Compound; Space group; Functional; R(450 nm) [%]; R(550 nm) [%]; R(633 nm) [%]; R(650 nm) [%]
Mo5N6; P63/mcm, no. 193; DFT-r2SCAN; 39; 46; 53; 53
Sc3CSb; Cmcm, no. 63; DFT-r2SCAN; 42; 40; 39; 39
Ti2VAg; P4/mmm; DFT-r2SCAN; 54; 57; 54; 54
ScZr2Bi; Cmcm, no. 63; DFT-r2SCAN; 46; 48; 46; 48